First-principles data

Task: estimate the r2SCAN result for C15 ZrCo₂.
Answer: unit cell dimension a 6.838 angstrom, theoretical density 8.686 g/cm³ and average nearest-neighbour interatomic distance 2.557 angstrom
When ZrCo2 (Fd-3m) is measured, a = 6.9 Å (C15) and the density is 8.46 g/cm³.

Q: What does r2SCAN give for YSc₃Ru₆Ni₂ (R3m)?
A: The unit cell dimension a is 5.125 angstrom, the c-axis length is 25.20 angstrom, the theoretical density is 8.236 g/cm³ and the average nearest-neighbour interatomic distance is 2.694 angstrom.